## tetragonal Si4C2SnGe (space group I-4)
PBE results
remark: doubtful: it includes the strain energy of another functional's geometry
energy of mixing from Si2CGe and Si2CSn in the I-42d structure: 24.53 meV/atom